Simulation summary

DFT-r2SCAN gives Ta3PdS6 in P63/mcm, No. 193 an ωp of 2.18 eV, a square root of the mean-square Fermi velocity of 2.36 ×10⁵ m/s, a bulk resistivity × electron mean free path of 27.5 ×10⁻¹⁶ Ω m², a smallest intraband plasma frequency of 2.03 eV, a maximum plasma frequency of 2.26 eV and a product of bulk resistivity and mean free path (ρ0λ) along the optimal axis of 26.8 ×10⁻¹⁶ Ω m².